DFT results

[PET-OMat-S (machine-learned potential)] Mg2Cd3SeS4 (Cm): formation energy = -0.93 eV/atom
[DFT-PBEsol] IrPd2NiGe2 (P-4m2): formation energy = -0.42 eV/atom
[MACE-MPA-0 (machine-learned potential)] CaRuIrSi2 (I-4m2): formation energy = -0.86 eV/atom
[WC] BaCaMg4Sb2Bi2 (Cm) (remark: doubtful: it includes the strain energy of another functional's geometry): formation energy = -0.68 eV/atom
[DFT-PBEsol] ScHf2Cu3 (P4/mmm): formation energy = -0.15 eV/atom
[HSE06+D3(BJ)] TiWS2Te2 (P3m1): formation energy = -0.78 eV/atom
[r2SCAN+D3(BJ)] Ca2AlGaNb2O10 (C2) (remark: doubtful: it includes the strain energy of another functional's geometry): formation energy = -3.04 eV/atom
[PET-OMAD-S (machine-learned potential)] BaMgAs2 (P-6m2): formation energy = -0.71 eV/atom
[DFT-PBEsol] Li4Ta3NbO12 (Im-3m): formation energy = -2.57 eV/atom
[RPA@r2SCAN] TiV2MoN4 (P3m1) (remark: doubtful: it includes the strain energy of another functional's geometry): formation energy = -1.01 eV/atom
[optB86b-vdW] FeCoPt2Ni4 (C222) (remark: doubtful: it includes the strain energy of another functional's geometry): formation energy = -0.10 eV/atom
[DFT-PBEsol] SrAgBr6 (P-1): formation energy = -1.03 eV/atom
[DFT-HSE06] Ba2Zn3CdO6 (C2): formation energy = -1.78 eV/atom
[DFT-r2SCAN] K2GaCl5 (I4mm): formation energy = -1.80 eV/atom
[DFT-HSE06] FeGa2S4 (P-42m) (remark: not the ground state): formation energy = -0.84 eV/atom
[DFT-PBEsol] Ta4GaGeC2 (P-6m2): formation energy = -0.57 eV/atom
[HSE06+D3(BJ)] Lu2PbF2 (R-3m): formation energy = -2.02 eV/atom
[RPA@r2SCAN] KLiO (F-43m): formation energy = -1.20 eV/atom
[optB88-vdW] CoPt2NiSi2 (R3m): formation energy = -0.43 eV/atom
[DFT-PBEsol] GaB4As4Sb (Imm2): formation energy = 0.11 eV/atom
[PET-OMAD-S (machine-learned potential)] Na2BaSrAs2 (P-4m2): formation energy = -0.82 eV/atom
[MACE-MPA-0 (machine-learned potential)] MgCdZn3SSe4 (Cm): formation energy = -0.82 eV/atom
[DFT-PBEsol] TiMoGe (Pmm2): formation energy = -0.47 eV/atom
[RPA@r2SCAN] RbLiZnO2 (P3m1): formation energy = -1.69 eV/atom
[DFT-r2SCAN] Pt2Au (I4/mmm): formation energy = 0.05 eV/atom
[vdW-DF-C09] Sc2CrN3 (I4/mmm) (remark: not the ground state; doubtful: it includes the strain energy of another functional's geometry): formation energy = -1.86 eV/atom
[MS0] Cd2Mg2STe2Se (Amm2): formation energy = -0.86 eV/atom
[mBEEF] Ta2WIr (Fm-3m): formation energy = -0.33 eV/atom
[DFT-HSE06] CsLiSnBr5Cl (P1): formation energy = -1.32 eV/atom
[DFT-PBEsol] SrSnSeTe (Pmm2): formation energy = -1.08 eV/atom
[DFT-HSE06] KCo2As2 (I4/mmm): formation energy = -0.17 eV/atom
[r2SCAN+rVV10] Au3Co2NiO6 (C2/m) (remark: not the ground state): formation energy = -0.93 eV/atom